Calculated properties

crystal, symmetry, system, method, result, experiment
CdCl₆CsGa, P312, -, PET-OMAD-S (machine-learned potential), shear modulus (VRH average) 6.54 GPa; polycrystalline Young's modulus (Hill) 17.47 GPa; elastic stiffness coefficient c11 33.51 GPa; elastic stiffness coefficient c12 17.96 GPa; elastic stiffness coefficient c13 11.47 GPa; elastic stiffness coefficient c33 19.89 GPa, -
TcPdO4, P21/c, -, SevenNet-l3i5 (machine-learned potential), shear modulus (VRH average) 61.65 GPa; polycrystalline Young's modulus (Hill) 168.6 GPa; ν (Hill average) 0.367; polycrystalline longitudinal sound velocity 6.707 km/s; transverse wave speed c_T in a polycrystalline solid 3.074 km/s; θ_D from elastic constants 458.5 K, -
HgMg₃Se₃Te, Imm2, -, PET-OMat-S (machine-learned potential), shear modulus (VRH average) 14.00 GPa; polycrystalline Young's modulus (Hill) 37.67 GPa; highest Gamma-point phonon wavenumber of the calculated cell 291.9 cm^-1; total-energy difference E − E(ordered R3m) 2.946 meV atom⁻¹; ν (Hill average) 0.345; polycrystalline longitudinal sound velocity 3.634 km/s, -
Co₄Ga₃Ge, R3̄m, same cell size and shape as Co₄Ga₃Sn, MACE-MPA-0 (machine-learned potential), shear modulus (VRH average) 41.54 GPa; polycrystalline Young's modulus (Hill) 110.5 GPa; elastic stiffness coefficient c11 180.9 GPa; elastic stiffness coefficient c12 84.93 GPa; elastic stiffness coefficient c13 70.78 GPa; elastic stiffness coefficient c33 163.2 GPa, -
Nb6MoPd, I4/mmm, -, MACE-MPA-0 (machine-learned potential), shear modulus (VRH average) 49.00 GPa; polycrystalline Young's modulus (Hill) 136.3 GPa; elastic stiffness coefficient c11 267.4 GPa; elastic stiffness coefficient c12 189.5 GPa; elastic stiffness coefficient c13 159.7 GPa; elastic stiffness coefficient c33 328.9 GPa, -
double perovskite Ba₂MoO₆Zn, -, -, MACE-MPA-0 (machine-learned potential), shear modulus (VRH average) 45.22 GPa; polycrystalline Young's modulus (Hill) 119.4 GPa; elastic stiffness coefficient c11 142.6 GPa; elastic stiffness coefficient c12 94.60 GPa; elastic stiffness coefficient c44 69.03 GPa; ν (Hill average) 0.320, -
N₆Ta₅V₃, C2/m, -, PET-OMat-S (machine-learned potential), shear modulus (VRH average) 129.3 GPa; polycrystalline Young's modulus (Hill) 334.1 GPa; ν (Hill average) 0.292; polycrystalline longitudinal sound velocity 6.027 km/s; transverse wave speed c_T in a polycrystalline solid 3.268 km/s; θ_D from elastic constants 485.4 K, -
Cu₄MgTi, F4̄3m, -, PET-OMAD-S (machine-learned potential), shear modulus (VRH average) 59.16 GPa; polycrystalline Young's modulus (Hill) 152.4 GPa; elastic stiffness coefficient c11 178.1 GPa; elastic stiffness coefficient c12 90.97 GPa; elastic stiffness coefficient c44 72.60 GPa; ν (Hill average) 0.288, -
In₂N₅Sc₂Y, C2/m, -, MACE-MPA-0 (machine-learned potential), shear modulus (VRH average) 104.8 GPa; polycrystalline Young's modulus (Hill) 260.3 GPa; highest Gamma-point phonon wavenumber of the calculated cell 565.2 cm^-1; total-energy difference E − E(ordered Imm2) -4.890 meV atom⁻¹; ν (Hill average) 0.242; polycrystalline longitudinal sound velocity 7.024 km/s, -
AgGaS₂, P3m1, same cell size and shape as AgAlS₂, GGA-PBEsol, shear modulus (VRH average) 28.45 GPa; polycrystalline Young's modulus (Hill) 77.65 GPa; elastic stiffness coefficient c11 135.3 GPa; elastic stiffness coefficient c12 64.59 GPa; elastic stiffness coefficient c13 66.17 GPa, "unstrained AgGaS2 (I-42d): shear modulus 19 GPa, Young's modulus 52 GPa"
Fe₃Mn₁₃, Amm2, -, SevenNet-0 (machine-learned potential), shear modulus (VRH average) 69.03 GPa; polycrystalline Young's modulus (Hill) 190.5 GPa; ν (Hill average) 0.380; polycrystalline longitudinal sound velocity 6.450 km/s; transverse wave speed c_T in a polycrystalline solid 2.842 km/s; θ_D from elastic constants 433.4 K, -
BePb₃STe₃, R3m, -, PET-OMAD-S (machine-learned potential), shear modulus (VRH average) 6.79 GPa; polycrystalline Young's modulus (Hill) 18.98 GPa; elastic stiffness coefficient c11 41.85 GPa; elastic stiffness coefficient c12 24.01 GPa; elastic stiffness coefficient c13 20.08 GPa; elastic stiffness coefficient c33 71.49 GPa, -
GeNNd₃, Pm3̄m, -, PET-OMat-S (machine-learned potential), shear modulus (VRH average) 45.28 GPa; polycrystalline Young's modulus (Hill) 114.2 GPa; elastic stiffness coefficient c11 166.8 GPa; elastic stiffness coefficient c12 35.72 GPa; elastic stiffness coefficient c44 35.21 GPa; ν (Hill average) 0.261, -
beta-cristobalite-type GeO₂, I4̄2d, -, GAM, shear modulus (VRH average) 20.49 GPa; polycrystalline Young's modulus (Hill) 50.37 GPa; elastic stiffness coefficient c11 65.10 GPa; elastic stiffness coefficient c12 -3.54 GPa; elastic stiffness coefficient c13 26.47 GPa, "GeO2 (amorphous): shear modulus 18.7 GPa (glass, listed for glass transition range); GeO2 (amorphous, vitreous): Young's modulus 43.3 GPa (298 K)"
FIRb, I4/mmm, -, GGA-PBEsol, shear modulus (VRH average) 5.82 GPa; polycrystalline Young's modulus (Hill) 15.91 GPa; elastic stiffness coefficient c11 29.87 GPa; elastic stiffness coefficient c12 7.00 GPa; elastic stiffness coefficient c13 13.58 GPa, -
Ru2NiAl, P4/mmm, -, PET-OMat-S (machine-learned potential), shear modulus (VRH average) 98.16 GPa; polycrystalline Young's modulus (Hill) 256.8 GPa; elastic stiffness coefficient c11 410.1 GPa; elastic stiffness coefficient c12 85.58 GPa; elastic stiffness coefficient c13 186.7 GPa; elastic stiffness coefficient c33 272.6 GPa, -